Simulation summary

Within r2SCAN, the (20-21) Gd2RuO6 surface (P-3, no. 147) is found to have a surface energy of 0.9 J m-2.
Within HSE06, Be4TiN4 (P2/c) is found to have a theoretical E_gap of 2.4 eV.